[LDA] Y2ScAlO6 in #148, lead substituting for scandium (Pb(Sc)), 1 in every 4 substituted: total magnetization of the cell = 0.975 μ_B, maximum atom-resolved spin moment = 0.230 μ_B